DFT results

formula; space group; method; real dielectric function ε1(633 nm); optical dielectric constant (imaginary part, 633 nm)
cubic Ba2ScSe6Zr; Fm-3m, no. 225; r²SCAN+rVV10; 9.2; 5.2